Simulation summary

Sr2Ni5Cu12 [R-3m]
functional: r²SCAN
Ni 3d orbital occupancy per atom: 9.0
occupied Ni 3d band centre relative to E_F: -1.61 eV
Cu 3d orbital occupancy per atom: 9.8
occupied Cu 3d band centre relative to E_F: -2.99 eV

CaP2O6 [Cc]
functional: r²SCAN
P 3p orbital occupancy per atom: 1.1
occupied P 3p band centre relative to the VBM: -5.52 eV
O 2p orbital occupancy per atom: 5.1
occupied O 2p band centre relative to the VBM: -2.62 eV